Computed values

Formula & System & Method & Remark & Ta 4f7/2 core-level binding energy relative to EF (calibrated against one experimental peak) [eV] \\
\hline
bare cubic TaN(100), distorted & surface Ta atom (bonded to 5 N, and to Cl of the adsorbate; 0.5 Å below the adsorbate-free surface's top heavy atom) beside adsorbed atomic Cl, coverage 0.65 per nm² & r2SCAN ΔSCF on r2SCAN+rVV10 geometries & its lab check passed, but had no case like this; the thin slab distorts; the surface is metastable, as it has a lower form; the slab is probably too thin, so it may be 0.4 eV off; its calibration, in a metal, may not carry over & 24.06 \\